{"compound": "HfZrTi2As2", "space_group": "Cmcm", "method": "r2SCAN", "transverse acoustic velocity v_T in polycrystalline form [km/s]": 3.062, "elastic Debye temperature θ_D [K]": 391.5}
{"compound": "Zr6CN3", "space_group": "C2", "method": "PET-OMat-S (machine-learned potential)", "transverse acoustic velocity v_T in polycrystalline form [km/s]": 3.957, "elastic Debye temperature θ_D [K]": 530.4}